Calculations on MnNi<sub>5</sub>Ga<sub>6</sub> (Immm, orthorhombic) (-1% biaxial strain parallel to (001)) with r²SCAN (remark: not the ground state; doubtful: it relaxed to a cell whose proportions differ from the given one's by over 8%) yield a magnetization M of 0.30 μB/atom. Calculations on VCo2Pb (Fm-3m) with WC yield a magnetization M of 0.74 μB/atom. With HSE, we obtain for CoNiInSb (Pmma) (-3% biaxial strain in the (100) plane) (remark: doubtful: the cells may be in different spin or electronic states, so their differences needn't come from the stated change) a magnetization M of 0.36 μB/atom. With M06-2X, we obtain for RbCrTeO6 (P312) (at 10 GPa) a magnetization M of 0.11 μB/atom. Calculations on manganese metagermanate ilmenite (-1% biaxial strain parallel to (0001)) with PBEsol+U yield a magnetization M of 0.00 μB/atom. With vdW-DF2, we obtain for Cu<sub>2</sub>CrSiSe<sub>4</sub> (Pmn2<sub>1</sub>, orthorhombic) (+2.4% biaxial strain parallel to (100)) a magnetization M of 0.50 μB/atom. Calculations on L21 NbCo<sub>2</sub>Al (2 GPa) with HSE yield a magnetization M of 0.50 μB/atom. In the lab, NbCo2Al (Fm-3m) at ambient pressure shows a saturation moment per atom of 0.338 μB (at 4.2 or 5 K). With BEEF-vdW, we obtain for BaV<sub>3</sub>O<sub>8</sub> (C2/m, monoclinic) (under biaxial strain of +2% in the (001) plane, other dimensions fixed) a magnetization M of 0.08 μB/atom. With r²SCAN, we obtain for FeCo<sub>2</sub>Ni (I-4m2, tetragonal) (under biaxial strain of +1.6% in the (001) plane, other dimensions fixed) a magnetization M of 1.78 μB/atom. With WC, we obtain for TaFePt2 (I4/mmm) (spins 120° spiral) a magnetization M of 0.00 μB/atom. With r²SCAN, we obtain for Mn<sub>2</sub>W<sub>5</sub> (C2/m, monoclinic) a magnetization M of 0.53 μB/atom. Calculations on Na<sub>2</sub>ScTiO<sub>4</sub> (P2/m, monoclinic) (at the lattice parameters of Na<sub>2</sub>ScCrO<sub>4</sub>) with GGA-PBEsol yield a magnetization M of 0.11 μB/atom. With LDA, we obtain for KV<sub>2</sub>Br<sub>6</sub> (P-31m, trigonal) (FM ordering) a magnetization M of 0.56 μB/atom. Calculations on Ca2IrAlO6 (C2/m) (on the lattice of Ca2IrGaO6) with GGA-PBEsol yield a magnetization M of 0.11 μB/atom. With HSE, we obtain for Y<sub>2</sub>TiMoCSi<sub>2</sub> (P1, triclinic) a magnetization M of 0.05 μB/atom. With GGA-PBEsol, we obtain for Mn2AlB2 MAB phase (Cmmm) (+2.4% biaxial strain in the (100) plane) a magnetization M of 0.19 μB/atom. Calculations on Y<sub>2</sub>ScFe<sub>9</sub> (R-3m, rhombohedral) with v2-sregTM yield a magnetization M of 1.55 μB/atom. Calculations on BaNi4InO7 (F-43m) (spins up-up-down-down) with GGA-PBEsol yield a magnetization M of 0.00 μB/atom. Calculations on LiP2VS6 (P2/c) with BEEF-vdW (remark: not the ground state) yield a magnetization M of 0.20 μB/atom. With GGA-PBEsol, we obtain for CrPt<sub>2</sub>Cd (P4/mmm, tetragonal) (at the lattice parameters of CrPt<sub>2</sub>Ag) a magnetization M of 0.00 μB/atom. Calculations on MnB4 (Pnnm) (+2.25% uniaxial strain along [100]) with GGA-PBEsol yield a magnetization M of 0.10 μB/atom. With WC, we obtain for Pd<sub>4</sub>CoIr<sub>7</sub> (C2, monoclinic) a magnetization M of 0.22 μB/atom. With LDA (VWN), we obtain for Cu3Au-type VPt<sub>3</sub> (under biaxial strain of +3% in the (001) plane, other dimensions fixed) a magnetization M of 0.32 μB/atom. In experiments on unstrained VPt3 (Cu3Au type, Pm-3m), the saturation moment per atom is 0.0253 μB (atomically ordered). With r2SCAN+SOC, we obtain for Sc<sub>3</sub>TiO (Pm-3m, cubic) (remark: not the ground state) a magnetization M of 0.65 μB/atom. Calculations on MgMnO<sub>3</sub> (Cmcm, orthorhombic) with PBEsol+U (remark: not the ground state) yield a magnetization M of 0.60 μB/atom. With r²SCAN, we obtain for Au2Cu2O3 (I41/amd) (on the lattice of Ag2Cu2O3) (remark: doubtful) a magnetization M of 0.28 μB/atom. Calculations on MnFe<sub>5</sub>In<sub>4</sub> (P4/mmm, tetragonal) with GGA-PBEsol yield a magnetization M of 1.18 μB/atom. Calculations on L12 PtNi<sub>3</sub> (+2.4% shear, axes [110] and [001]) with WC yield a magnetization M of 0.56 μB/atom. When unstrained PtNi3 (Cu3Au type (L1_2), ordered, Pm-3m) is measured, the saturation moment per atom is 0.38 μB (annealed, ordered; extrapolated to 0 K). With HSE, we obtain for CdVF<sub>6</sub> (Fm-3m, cubic) (antiferromagnetic order between adjacent (111) planes) a magnetization M of 0.00 μB/atom. With r²SCAN, we obtain for CoIr3 (I4/mmm) (on the lattice of CoPt3) a magnetization M of 0.68 μB/atom. With vdW-DF2, we obtain for cubic SrVO<sub>3</sub> a magnetization M of 0.16 μB/atom. Calculations on Sc<sub>3</sub>Ag<sub>3</sub>VTe<sub>8</sub> (R-3m, rhombohedral) with r²SCAN yield a magnetization M of 0.11 μB/atom.